First-principles data

crystal	case	functional	remark	result
interstitial O in amorphous InGaZnO4 (cooled at 270 K/ps)	at a site where it rests at charge 0 as a peroxide ion, with O bonded to In at 2.18 Å, In at 2.21 Å, and O bonded to In at 2.11 Å	DD-PBE0	a learned potential made the glass; not checked against measurements, and a related check on crystals missed; one site in one model	(0/2−) CTL below the CBM 1.28 eV; (0/2−) CTL above the VBM 2.33 eV
am-SiO2 with a surface OH concentration of 4.1 per nm²	C atom (in C6H14NSi; bonded to 2 H and 2 C; one of 2 alike) of the adsorbed product of the step O-H* + SiMe3(NC4H8) → O-SiMe2(NC4H8)* + CH4, 0.69 nm⁻² coverage	HSE06 ΔSCF on r2SCAN+rVV10 geometries	its lab check passed, but had no case like this; one small patch, and a learned potential made the glass; the surface is metastable, as it has a lower form; the product may have lower forms	C 1s XPS peak position on a binding-energy scale zeroed at the adsorbate-free surface's vacuum level and calibrated with one measured line 290.34 eV
Si(100)-2×1 fully covered by Cl-Si-Si-Cl dimers	one impact of a neutral 50 eV Ar atom, incident along the normal, on a line that passes 0.51 Å from Cl 1.9 Å above the top and 0.27 Å from Si at the top, slab at 0 K, depths below the host's highest atom, negative above it	r2SCAN molecular dynamics	one trajectory, not a mean	distance from the impinging particle to its closest neighbor after 37.6 fs of simulation time 2.45 Å; distance from the impinging particle to its closest neighbor after 62.5 fs of simulation time 2.51 Å; distance from the impinging particle to its closest neighbor after 142.2 fs of simulation time 3.07 Å; distance from the impinging particle to its closest neighbor after 208.2 fs of simulation time 3.54 Å; distance from the impinging particle to its closest neighbor after 250.2 fs of simulation time 3.93 Å